At the r2SCAN+rVV10 level, Tl2AgPbBr5 (space group #36) shows a band centre from the valence band top (filled shells, Pb 6s) of -6.75 eV, an electrons per atom (filled shells, Pb 6p) of 1.4, an electrons per atom (filled shells, Br 4p) of 5.4 and a band centre from the valence band top (filled shells, Br 4p) of -1.97 eV.
At the r2SCAN level, Y2RuPtAl4 (space group Amm2) shows an absorption of a small sphere in water (400 to 700 nm) of 18 μm²/μm³ and an absorption of a small sphere in water (700 to 1350 nm) of 6.1 μm²/μm³.